Simulation summary

HSE predicts that Mg5ZnGa6 in Immm (remark: doubtful: it includes the strain energy of another functional's geometry) has a formation energy of -0.10 eV/atom.
GGA-PBEsol gives orthorhombic Mn5PtC2 in Immm a formation energy of -0.14 eV/atom.
vdW-DF gives orthorhombic Nb6SnGeC2 in Amm2 (remark: doubtful: it includes the strain energy of another functional's geometry) a formation energy of -0.39 eV/atom.
SevenNet-l3i5 (machine-learned potential) predicts that α-zirconium monosilicide has a formation energy of -0.93 eV/atom. Experiment gives ZrSi (Pnma) a formation enthalpy of -37 kcal/mol (FeB type, 298 K).
LDA predicts that rhombohedral BaSrMn2F12 in R-3m (remark: doubtful: it includes the strain energy of another functional's geometry) has a formation energy of -3.18 eV/atom.
r2SCAN+SOC gives orthorhombic CaIrZn2 in Cmcm a formation energy of -0.37 eV/atom.
LDA gives hexagonal CaZnGe in P-62m (remark: doubtful: it includes the strain energy of another functional's geometry) a formation energy of -0.51 eV/atom.
LDA gives monoclinic Ba2Au6AgZn in C2/m a formation energy of -0.34 eV/atom.
GGA-PBEsol predicts that Cu2Au2In5Sn3 in Fmm2 has a formation energy of -0.13 eV/atom.
GGA-PBEsol gives trigonal Sr2PtSn6 in P-3m1 a formation energy of -0.55 eV/atom.
GGA-PBEsol gives monoclinic Zr2RhNi6 in C2/m a formation energy of -0.44 eV/atom.
r²SCAN gives tetragonal ordered Hf0.8Zr0.2Co in P4/mmm (remark: doubtful) a formation energy of -0.41 eV/atom.